DFT results

monoclinic CuAgGa [C2/m] by r²SCAN => unscreened plasma energy of free electrons 7.26 eV, least unscreened plasma energy over polarisations 6.57 eV, lowest plasmon 12.26 eV, plasmonic quality −ε1/ε2 at 633 nm 0.93, sunlight absorbed by an opaque piece 25 %, daylight through a 10 nm film 26 %
orthorhombic Hf6NiRh5 [Immm] by r²SCAN => unscreened plasma energy of free electrons 4.62 eV, least unscreened plasma energy over polarisations 3.80 eV, lowest plasmon 12.37 eV, plasmonic quality −ε1/ε2 at 633 nm 0.45, sunlight absorbed by an opaque piece 39 %, daylight through a 10 nm film 45 %
tetragonal Mg2Cu2AgZn5 [P4/mbm] by r²SCAN => unscreened plasma energy of free electrons 6.13 eV, least unscreened plasma energy over polarisations 5.68 eV, lowest plasmon 11.83 eV, plasmonic quality −ε1/ε2 at 633 nm 1.5, sunlight absorbed by an opaque piece 19 %, daylight through a 10 nm film 21 %
tetragonal Ni8Au [I4/mmm] by r²SCAN => unscreened plasma energy of free electrons 6.42 eV, least unscreened plasma energy over polarisations 6.22 eV, plasmonic quality −ε1/ε2 at 633 nm 0.92, sunlight absorbed by an opaque piece 26 %, daylight through a 10 nm film 23 %, width of hyperbolic range 0.00 eV
tetragonal Ca2NiAl4Ge2 [I4/mmm] by r²SCAN => unscreened plasma energy of free electrons 2.20 eV, least unscreened plasma energy over polarisations 1.44 eV, lowest plasmon 15.04 eV, sunlight absorbed by an opaque piece 53 %, daylight through a 10 nm film 20 %, width of hyperbolic range 0.00 eV
Zr4AgZn3 [P4/mmm] by r²SCAN => unscreened plasma energy of free electrons 3.09 eV, least unscreened plasma energy over polarisations 2.97 eV, lowest plasmon 14.16 eV, sunlight absorbed by an opaque piece 45 %, daylight through a 10 nm film 23 %, width of hyperbolic range 0.00 eV
tetragonal Zr2Pd9Te [P4/mmm] by r²SCAN => unscreened plasma energy of free electrons 3.24 eV, least unscreened plasma energy over polarisations 2.01 eV, sunlight absorbed by an opaque piece 45 %, daylight through a 10 nm film 12 %, width of hyperbolic range 0.01 eV, mean interband ε2 from 800 to 2500 nm 24
orthorhombic La2RhB10 [Pbam] by r²SCAN => unscreened plasma energy of free electrons 2.97 eV, least unscreened plasma energy over polarisations 2.63 eV, lowest plasmon 16.82 eV, sunlight absorbed by an opaque piece 58 %, daylight through a 10 nm film 36 %, width of hyperbolic range 0.00 eV
orthorhombic LaRh2Pd3 [Cmmm] by r²SCAN => unscreened plasma energy of free electrons 4.84 eV, least unscreened plasma energy over polarisations 3.99 eV, lowest plasmon 9.02 eV, plasmonic quality −ε1/ε2 at 633 nm 0.34, sunlight absorbed by an opaque piece 34 %, daylight through a 10 nm film 21 %
Zr8C3ON4 [R-3m] by r²SCAN => unscreened plasma energy of free electrons 5.32 eV, least unscreened plasma energy over polarisations 5.06 eV, lowest plasmon 2.58 eV, width of clear window above plasmon 0.00 eV, plasmonic quality −ε1/ε2 at 633 nm 1.7, sunlight absorbed by an opaque piece 33 %
SrMgPd [Pnma] by r²SCAN => unscreened plasma energy of free electrons 3.98 eV, least unscreened plasma energy over polarisations 3.53 eV, lowest plasmon 6.98 eV, plasmonic quality −ε1/ε2 at 633 nm 0.73, sunlight absorbed by an opaque piece 35 %, daylight through a 10 nm film 38 %
orthorhombic Ca2Cu [Pnma] by r²SCAN => unscreened plasma energy of free electrons 3.17 eV, least unscreened plasma energy over polarisations 2.83 eV, lowest plasmon 10.03 eV, plasmonic quality −ε1/ε2 at 633 nm 1.4, sunlight absorbed by an opaque piece 31 %, daylight through a 10 nm film 50 %